With r²SCAN+rVV10, we obtain for the reaction Ru(tmm)(CO)3 → Ru(tmm)(CO)2* + CO* (Ru(tmm)(CO)3 = tricarbonyl(trimethylenemethane)ruthenium) at a full inhibitor layer of pinacolborane (bound by HBpin → HBpin*; 2.2 per nm²), less one molecule per cell, on bare TiN(100) (1.78 nm² cell) (remark: an unconfirmed saddle; its electronic state is in doubt; the inhibitors move aside, over an unknown barrier) a transition-state Bader charge of the reacting Ti atom of 1.87 e, a transition-state Bader charge of the reacting Ru atom of 0.73 e and a transition-state Bader charge of the reacting C atom of 0.75 e.
Calculations on the reaction C2H5O* + H2 → EtOH + H* at a full inhibitor layer of ethanol (bound by EtOH → C2H5O* + H*; 5.1 per nm²) on clean C54-TiSi₂(001) surface (1.57 nm² supercell) with r²SCAN+rVV10 (remark: the reference surface relaxed to a lower form; the slab has a lower form; the surface rearranged as it relaxed) yield a transition-state Bader charge of the reacting Ti atom of 1.49 e and a transition-state Bader charge of the reacting O atom of -1.15 e.